DFT results

Task: estimate the r2SCAN+rVV10 result for a free-standing (001) film of 6 cation layers cut from polar orthorhombic (Pca21) ZrO2 (polar axis c, with 1 × (O replaced by N on the positive face and H⁺ added on the negative face) per 27 Å² cell) (remark: not checked against measurements).
Answer: change from the bulk in the spacing between cation layers 1 and 2 (counted from the polarization's positive face) -13.0 %, change from the bulk in the spacing between cation layers 2 and 3 (counted from the polarization's positive face) 1.7 %, change from the bulk in the spacing between cation layers 3 and 4 (counted from the polarization's positive face) -0.8 %, change from the bulk in the spacing between cation layers 4 and 5 (counted from the polarization's positive face) 0.6 % and change from the bulk in the spacing between cation layers 5 and 6 (counted from the polarization's positive face) -1.3 %

Q: What does r2SCAN+rVV10 give for a slab model of the orthorhombic Pca21 HfO2 (111) surface (free-standing, 5 cation layers) (polar along c, added Cl⁻/H⁺ ion pairs at 1 per 45 Å² cell, anion on the positive face and cation on the negative) (remark: not checked against measurements)?
A: The change from the bulk in the spacing between cation layers 1 and 2 (counted from the polarization's positive face) is 0.0 %, the change from the bulk in the spacing between cation layers 2 and 3 (counted from the polarization's positive face) is -0.2 %, the change from the bulk in the spacing between cation layers 3 and 4 (counted from the polarization's positive face) is 0.1 % and the change from the bulk in the spacing between cation layers 4 and 5 (counted from the polarization's positive face) is -0.4 %.